Simulation summary

compound  symmetry  case  method  result
Ag3MgZn3  P6_3/m, hexagonal  (0001)-oriented surface, 9.0 Å thick layer  optPBE-vdW  computed band gap 0.00 eV
Cl6CsKNaU  F-43m, cubic  -  OFR2  volume 30.8 Å³ per atom
SbSc5Si2  Fmmm, orthorhombic  Lu_{Sc} (4-fold site), 1 out of 20  HSE06  ΔE_sub 0.33 eV
BaGa4O8Sr  P-31m, trigonal  neutral Cu_{i}, 42-atom host supercell, chemical potentials taken from the elemental phases  PBEsol  formation energy E_f 3.33 eV
OS2Sc6Zr3  C2/m, monoclinic  -  MACE-MPA-0 (machine-learned potential)  volume 20.4 Å³ per atom
S2SeSn2Te  Pm, monoclinic  two-dimensional structure, 2-layer  r2SCAN+D3(BJ)  electronic density of states near the Fermi level (within about 0.2 eV) 0.084 states/eV per atom
AgCa4Pd  P4/mcc, tetragonal  Pt_{Pd}, 1 out of 4  r2SCAN  ΔE_sub -0.80 eV
CuPd8  I4/mmm, tetragonal  (110)-oriented surface, 5.8 Å thick layer  HSE06  computed band gap 0.00 eV